CuRh6Mg5 (001) surface (Immm), 13.0 Å thick film
functional: HSE12
theoretical electronic band gap: 0.00 eV

Heusler AlPd2Ti (110) surface, 10.9 Å thick film
functional: PBEsol
surface energy σ: 1.67 J/m^2